compound & symmetry & method & result \\
\hline
P2Se5 & Fdd2 & DFT (PBEsol) & density ρ 3.848 g/cm³; average nearest-neighbor distance ⟨dNN⟩ 2.167 Å; unit-cell edge length a 10.12 Å; lattice parameter b 22.52 Å; cell parameter along the c axis 6.920 Å; mean radius of the first coordination shell around the selenium site 2.256 Å \\
ordered PbS0.25Se0.75 & I4/mmm & DFT (PBEsol) & density ρ 8.286 g/cm³; average nearest-neighbor distance ⟨dNN⟩ 2.993 Å; unit-cell edge length a 6.009 Å; cell parameter along the c axis 24.37 Å \\